Simulation summary

| formula | symmetry | method | remark | E_f [eV atom⁻¹] |
|---|---|---|---|---|
| InB3NP3 | Pm | hybrid DFT (HSE06) | doubtful: it includes the strain energy of another functional's geometry | 0.02 |